DFT results

## Ba2CoB2O6 (space group R-3m), +2.4% biaxial strain in the (0001) plane
DFT (r2SCAN) results
volume per atom: 12.8 Å³ per atom

## ordered Mg0.5Zn0.5O (space group P3m1, No. 156), -1.5% uniaxial strain along [11-20]
LDA+U results
remark: doubtful
direction-averaged hole mass mh (harmonic mean): 0.844 m0

## Sc2S2Se (space group R3m, No. 160)
rev-vdW-DF2 results
crystal density: 3.548 g/cm3
average distance from each atom to its closest neighbor: 2.572 Å
cell parameter a: 3.738 Å
c-axis length: 27.03 Å
average Sc-site bond length (6 nearest neighbors): 2.631 Å

## In2CaO4 (space group I4/mmm, No. 139)
r²SCAN+D3(BJ) results
E_form: -2.12 eV atom⁻¹

## AlIrO4 (space group Cmmm, No. 65)
DFT (r2SCAN) results
volume per atom: 9.8 Å³ per atom

## C2HCl5 (space group Pnma, No. 62)
rVV10 results
direction-averaged hole mass mh (harmonic mean): 3.122 m0

## SF6 (space group Im-3m, No. 229), at 6 GPa
vdW-DF results
remark: doubtful
direction-averaged hole mass mh (harmonic mean): 5.046 m0

## CdZnNaKSbAs (space group P3m1, No. 156)
hybrid DFT (HSE06) results
calculated band gap: 0.80 eV

## AlLaBaO4 (space group I4mm, No. 107)
HSE06+BSE results
refractive index at 589 nm including excitonic effects: 2.119

## K2Se5 (space group C2/m, No. 12), at 4 GPa
hybrid DFT (HSE06) results
conduction-band effective mass: 0.30 m0

## Nb2WS4Te2 (space group P3m1)
rev-vdW-DF2 results
E_form: -0.81 eV atom⁻¹

## ZrAl3-type Pd3In (space group I4/mmm), +1% biaxial strain in the (001) plane
DFT-PBEsol results
strain energy: 1.076 meV per atom
mean in-plane normal stress in the tension-positive convention: 1.137 GPa